Simulation summary

CdSnSbBi in R3m, (112̄0) surface plane, slab thickness = 4.7 Å / PBE+D3(BJ) (remark: doubtful: it includes the strain energy of another functional's geometry) / surface energy 0.48 J m⁻²
gamma-P₃N₅, (100) surface plane, slab thickness = 5.2 Å / LAK / VBM depth below vacuum 6.99 eV
ZrTi₂Se₆, two-dimensional (2D) nanosheet / r²SCAN / VBM depth below vacuum 5.56 eV
TaW₂Si₆ in C2/m, Hf substituting for Ta, substitution level 1/5 / r²SCAN / energy of substitution 0.42 eV
ilmenite KSbO₃, (101̄1) surface plane, slab thickness = 4.5 Å / r²SCAN / surface energy 0.63 J m⁻²
Pb₂WO₅ in C2/m / PBEsol / conduction-band effective mass 0.85 m_0
monoclinic InGaO₃ in C2/m, (100) surface plane, slab thickness = 12.7 Å / HSE06@PBE / computed bandgap energy 3.41 eV [experiment: bulk InGaO3 (β-Ga2O3 type, C2/m): band gap = 3.3 eV (approximate)]
GaAlN₂ in R3m / HSE06 / computed largest energy gap near the Fermi level 3.819 eV / computed energy gap between occupied and unoccupied states 3.819 eV